Calculated properties

| Crystal | Symmetry | Case | Method | Remark | Result |
|---|---|---|---|---|---|
| clean GaSb (110) | - | reaction Zn(C2H5)2(g) → ZnC2H5* + C2H5* (dissociative adsorption; ZnC2H5 goes to the Sb atom and C2H5 to the Ga atom) at two bonded surface atoms (bare Ga and bare Sb), 1.58 nm² cell | r²SCAN+rVV10 | not checked against measurements | adsorption energy prior to reaction, negative for binding -0.88 eV; reaction energy ΔE, separated reactants → product -1.35 eV |
| O-site C near the a-SiO2/a-InGaZnO4 interface | - | 1.2 Å into the amorphous SiO2 from interface 1 | r²SCAN | one site in one model; includes a wider rearrangement of the stack; an unsure charge correction; its depth differs with its charge; the same calculation in HSE06 missed its lab check | +6/+4 CTL referenced to the VBM of amorphous InGaZnO4 0.32 eV |
| aqueous conversion of [WO3(C2H3NO2)]²⁻ (distorted trigonal bipyramidal, singlet, ligand bound by 1 O on N and 1 carbonyl O) to [WO3(C2H4NO2)(OH)]²⁻ (octahedral, singlet, ligand bound by 1 O on N and 1 carbonyl O, protonated at amide N) | - | balanced by liquid water; ligand, in any protonation state: acetohydroxamate | r²SCAN-D4/SMD//B3LYP-D4 with no outer waters | not checked against measurements | change in standard Gibbs free energy at 25 °C 19.8 kJ/mol |
| polar orthorhombic (Pca21) HfO2 with Y on 6.25% of the cation sites and W on 3.12% of the cation sites | - | stress-free, one quasi-random Hf29Y2WO64 cell, single domain, axis 1 the long one and 3 along the polarization as counted from fluorite | r²SCAN+rVV10 | - | piezoelectric tensor component e33 at fixed internal coordinates 0.62 C/m²; piezoelectric tensor component e33, internal-displacement contribution -2.07 C/m²; clamped-ion elastic stiffness constant c33 449 GPa |
| 2×1-reconstructed Si(001), otherwise H-terminated | - | reaction B(CH3)3(g) → B(CH3)2* + CH3* (dissociative adsorption) at neighbouring atoms of two dimers in one row (bare Si and bare Si), 2.36 nm² cell | r²SCAN+rVV10 | not checked against measurements | adsorption energy prior to reaction, negative for binding -0.50 eV; reaction energy ΔE, separated reactants → product -2.29 eV |
| Mn atom inserted into amorphous Si2N2O | - | charge +1, mean over cells | DD-PBE0 on r²SCAN geometries | not checked against measurements; a learned potential made the glass; the guest binds to a flaw of the glass in some cells; may be too low, as a lower state was found; a lower path may be missing | E_m for migration 10 Å away from the lowest-energy site 1.97 eV |
| short-circuited Pt(111)/wurtzite Al0.67Sc0.33N(0001)/Pt(111) capacitor | - | 8 cation planes thick, ordered alloy with zigzag chains of the rarer cation, fcc Pt strained to fit the film, single domain, with 1/3 F added for each outermost cation at its top interface, polarized toward the top interface, planes counted from the interface that the polarization points away from | r²SCAN+rVV10 | not checked against measurements | LDOS at E_F (cation plane 1) 0.020 per eV per cation; LDOS at E_F (cation plane 2) 0.0037 per eV per cation; LDOS at E_F (cation plane 3) 0.00038 per eV per cation; LDOS at E_F (cation plane 4) 8.2e-05 per eV per cation; LDOS at E_F (cation plane 5) 4e-05 per eV per cation; LDOS at E_F (cation plane 6) 0.00030 per eV per cation |
| interstitial O near the interface of amorphous Al2O3 on amorphous InGaZnO4 | - | 0.9 Å into the amorphous Al2O3 from interface 2, bonded to 2 O at charge +2, bonded to 3 Al at charge -2 | HISS | one site in one model; shallow levels aren't counted; its depth differs with its charge | stable charge state q at E_F = E_V (amorphous InGaZnO4) 2 e; q at E_F = E_CBM of amorphous InGaZnO4 -2 e |
| product complex of Co(CH2CHCH2)(CO)3 + HN(CH3)2 → Co(N(CH3)2)(CO)3 + CH3CHCH2 (gas-phase protolysis) | - | singlet | PBE0-D3(BJ)//ωB97X-D3(BJ) (ωB97X-V for some structures) | not checked against measurements | 298 K enthalpy referenced to the isolated reactants 55.1 kJ/mol |
| amorphous SiO2 with 4.1 OH per nm² | - | band of the bend of OH bonded to Si (the higher in wavenumber of 2 such; 2 modes per cell) at the reacting site before the step O-H* + O-MoCl4* → (O)2MoCl3* + HCl (earlier: MoCl5 binds at O-H and loses Cl as HCl), 1.5 nm² cell | PBEsol | such values missed their lab check in r2SCAN+rVV10; one small patch, and a learned potential made the glass | intensity-weighted mean harmonic frequency 873 1/cm |
| β-phase Si3N4(0001) with F and NH densities of 6.0 and 6.0 per nm² | - | Cl atom (bonded to Ta; Cl-Ta 2.30 Å; one of 4 alike) of intact adsorbed TaCl5, coverage 0.67 per nm² | PBEsol ΔSCF on r²SCAN+rVV10 geometries | not checked against measurements | core-level Cl 2p3/2 binding-energy shift relative to Cl bonded to Ta in gaseous TaCl5, a mean over 5 such atoms -1.41 eV |
| gallium zinc oxide (amorphous, 1 Ga per 1 Zn) | - | O vacancy (charge +1; the missing O was bonded to 1 Ga and 2 Zn; nearest metals Ga at 1.5 Å, Zn at 2.1 Å, Zn at 2.2 Å, Ga at 2.9 Å and Ga at 3.2 Å) | HSE06 | not checked against measurements; a learned potential made the glass | relative energy E_rel (zero at the mean of the two neighboring charge states, positive for a never-stable form) 0.76 eV |
| Al1 Sc1 | Pm-3m, No. 221 | Nb replacing Al, rich limits set by the pure elements or spontaneous vacancies, ignoring other compounds | optB86b-vdW on r²SCAN geometries | not checked against measurements | heat of solution of bulk niobium at the Sc-rich limit -0.60 eV; heat of solution of bulk niobium at the Al-rich limit 0.35 eV |
| the gas-phase dissociative ionization e⁻ + TeCl(NHtBu) → TeCl + NHtBu⁺ (rearranged) + 2 e⁻ | - | - | CCSD(T)//ωB97X-D3(BJ) | not checked against measurements | thermochemical onset at 0 K 7.33 eV |
| gallium zinc oxide (amorphous, 1 Ga per 2 Zn) | - | O atom (bonded to 2 Ga and 1 Zn; 3.92 Å from the defect) at interstitial H (charge +1; as a hydroxyl; nearest metals Ga at 2.5 Å, Zn at 2.6 Å, Zn at 2.7 Å, Ga at 2.8 Å and Zn at 3.0 Å) | r²SCAN | such values missed their lab check; a learned potential made the glass; includes a lasting rearrangement of the glass; the sign means little, as η is near 1 | ¹⁷O C_Q 4.71 MHz; electric field gradient asymmetry parameter 0.91 |
| Zn_4 on clean RuAl(110) | - | lowest heaped or upright form | PBEsol | - | r_min(Zn-Zn) within the cluster 2.53 Å; shortest distance to a surface Ru atom 2.43 Å; net Bader charge of the cluster 0.31 e; cluster net spin magnetic moment from Hirshfeld analysis 0.0 Bohr magnetons; E_adh, frozen free-cluster reference (positive = bound) 6.29 eV |